Computed values

We ran HSE06 on the (411) surface of Sr2YCu2GaO7 (space group Ima2) (ending in O over O (out of Cu2O5) and Sr, from the bulk band edges) and found that its electron affinity χ is 2.38 eV.
When a neutral Zn vacancy defect (Vac_{Zn}) in ScZn2Sn (space group P4/mmm, No. 123) (μ_Zn at the Zn-rich limit) is calculated with r2SCAN, the formation energy before relaxation is 0.87 eV and the change in total magnetic moment is 0.0 μ_B.
We ran r2SCAN with HSE06 band edges on a native O interstitial (O_{i}) in TlAlSiO4 (space group Pnma, No. 62) (at the chemical potential limit most favorable to the defect) and found that its defect formation energy at mid-gap is 2.87 eV.
When Al on Ga's site next to a vacancy of In in InGaZnO4 (space group P2/m) (an ordered alloy) is calculated with HSE06 (remark: the host may rearrange around Al_Ga–v_In(0); Al_Ga–v_In can rearrange into a lower defect), the defect magnetic moment μ in the q = 0 state is 1 μ_B.
We ran r2SCAN+rVV10 with HSE06 band edges on Ge2S3 (space group Pnma, No. 62) and found that its n-type doping limit (E_CBM − E_F) is -0.44 eV.
When the B-P pair (B_{Si}–P_{Si}) in zircon-type HfSiO4 is calculated with HSE06 (remark: some electrons of B_Si–P_Si(-4) may be the host's own; B_Si–P_Si(-4) may not be converged; some electrons of P_Si(-3) may be the host's own), the complex binding energy (positive means attraction) for B_{Si}^{1-} + P_{Si}^{3-} ⇌ (B_{Si}–P_{Si})^{4-} is -0.53 eV.
We ran r2SCAN+rVV10 with HSE06 band edges on Se vacancy in AgInSeS (space group I212121) (remark: further charges may be stable) and found that its transition level ε(2+/0) measured from the VBM is 0.20 eV and its transition level ε(2+/0) measured down from the CBM is 1.04 eV.
When the (101) surface of ThCr2Si2-type SrCo2Si2 (space group I4/mmm) (ending in Si over Co) is calculated with r2SCAN, the specific surface energy is 1.62 J/m².
When interstitial F in Mg5(BO3)3F (space group Pnma) is calculated with r2SCAN with HSE06 band edges, the number of unpaired electrons per defect of charge +1 is 0.00, the number of unpaired electrons per defect of charge 0 is 1 and the number of unpaired electrons per defect of charge -1 is 0.00.
We ran HSE06 on F on O's site next to a vacancy of Ti in anatase TiO2 (space group I41/amd) (remark: the host may rearrange around F_O–v_Ti(+1)) and found that its transition level ε(1+/3-) measured from the VBM is 1.79 eV and its transition level ε(1+/3-) measured down from the CBM is 1.86 eV.
When P on Si's site next to interstitial H in diamond cubic Si (space group Fd-3m) is calculated with HSE06, the complex binding energy (positive means attraction) for p-type limit, E_F = E_v is -0.36 eV, the complex binding energy (positive means attraction) for E_F = E_v + E_g/2 is 0.50 eV, the complex binding energy (positive means attraction) for n-type limit, E_F = E_c is 0.95 eV and the complex binding energy (positive means attraction) for neutral defects is 1.45 eV.
When NbS3 (space group P2_1/c, No. 14) is calculated with r2SCAN+rVV10 with HSE06 band edges, the p-type doping limit above the VBM is 0.18 eV and the n-type doping limit (E_CBM − E_F) is -0.79 eV.
We ran r2SCAN with HSE06 band edges on S on the Hg site (S_{Hg}) in HgBeS2 (space group I-42d, No. 122) and found that its number of unpaired electrons per defect of charge +2 is 0.00, its number of unpaired electrons per defect of charge +1 is 1, its number of unpaired electrons per defect of charge 0 is 0.00, its number of unpaired electrons per defect of charge -1 is 1 and its number of unpaired electrons per defect of charge -2 is 0.00.
We ran r2SCAN with HSE06 band edges on Hf vacancy in Hf2ZrPt4Sb4 (space group I-42m) and found that its number of unpaired electrons per defect of charge -3 is 1 and its number of unpaired electrons per defect of charge -4 is 0.00.
We ran r2SCAN+rVV10 with HSE06 band edges on a Te vacancy defect (Vac_{Te}) in K2Te3 (space group Pnma, No. 62) (Wyckoff site 4c, atomic coordinates 0.24, 0.25, 0.79) (remark: further charges may be stable) and found that its PL FWHM (300 K, hole capture, initial charge -2) is 0.32 eV.
When a neutral Al vacancy defect (Vac_{Al}) in Mg3Cr2Al18 (space group Fd-3m, No. 227) (96g site at (0.06, 0.06, 0.33), under Al-rich conditions) is calculated with r2SCAN, the formation energy before relaxation is 1.01 eV and the change in total magnetic moment is -0.1 μ_B.